DFT results

crystal & case & theory & remark & I$_{IR}$ per cell (E ⊥ surface) [km/mol] \\
\hline
α-cristobalite SiO2(101) with 4.9 single silanols per nm² & band of the antisymmetric N-H stretch of NH2 bonded to Hf (one mode per cell) at the reacting site after the step O-HfI3* + NH3 → O-HfI2(NH2)* + HI (earlier: HfI4 binds at O-H and loses I as HI), 1.6 nm² cell & r2SCAN+rVV10 & not checked against measurements; the product may have lower forms & 7.3 \\
Si(110) with adsorbed H covering the rest of the surface & band of the bend of SiH bonded to three Si (the lower in wavenumber of 2 such; 2 modes per cell) at the reacting site after the step Si2H6(g) → SiH3* + SiH3* (at two bonded surface atoms (bare Ge and bare Ge)), 1.3 nm² cell & DFT-PBEsol & not checked against measurements; the product may have lower forms & 0.8 \\